First-principles data

W(110) loaded with 7.1 Cl per nm², starting from the bare surface, one impact of a neutral 25 eV Ar atom, 0° incidence, line of flight 1.48 Å from Cl located 1.9 Å above the top and 0.57 Å from W located at the top, surface temperature 0 K / r2SCAN+rVV10 on r2SCAN geometries (remark: not checked against measurements; one trajectory, not a mean) / reaction energy for initial slab + free projectile → relaxed slab + outgoing species at rest 1.66 eV